Simulation summary

LiTaO2 [P6_3/mmc] by DFT-PBEsol -> formation enthalpy -2.48 eV atom⁻¹